DFT results

Compound	System	Theory	Remark	Result
adsorbate-free Cu (100) facet	Zn atom (in C2H5Zn; bonded to C, and to 4 Cu of the surface) of the adsorbed product of the step ZnEt2 → ZnEt* + Et*, areal coverage of 0.99 per square nanometer	r2SCAN on r2SCAN+rVV10 geometries	the product may have lower forms	Bader charge of Zn (ground state) 0.44 e; Bader charge of Zn (with the core hole, counting its charge) 0.72 e; adsorbate's gain of Bader electrons with the core hole (which overstates the charge transfer) 0.78
uncovered monoclinic WO$_3$ (001)	etch step *W + *OH + HCl(g) → *W-Cl + H2O(g) (HCl turning OH into H2O; once the site has reacted with 1 HCl), periodic surface cell, 1.08 nm² in area	r2SCAN+rVV10	-	zero-point correction to the adsorption energy before reaction 0.06 eV; zero-point correction to the reaction energy (from the separated reactants to the separated products) 0.09 eV